gas-phase dissociative electron attachment e⁻ + SiMe(OMe) → SiMe + OCH3⁻; CCSD(T)//ωB97X-D3(BJ) (remark: not checked against measurements); 0 K thermochemical limit for the reaction: 3.22 eV
amorphous In-Ga-Zn oxide (In:Ga:Zn = 3:2:1), Ga atom (bonded to 5 O at 1.86 to 2.09 Å), defect-free, quenched sample 1; LAK on r2SCAN geometries (remark: such values missed their lab check; a learned potential made the glass); ⁷¹Ga quadrupolar coupling constant C_Q: -11.8 MHz